First-principles data

Compound	System	Method	Remark	Change in adsorption energy relative to the clean surface (positive = weaker binding) [eV]
CH2OH adsorbed on Ru(0001) precovered with 1.9 chd per nm²	1.59 nm² cell, chd: 1,3-cyclohexadiene	r²SCAN+rVV10//rev-vdW-DF2	the same calculation in rev-vdW-DF2 missed its lab check on clean surfaces; the clean surface's cell may differ in width	0.19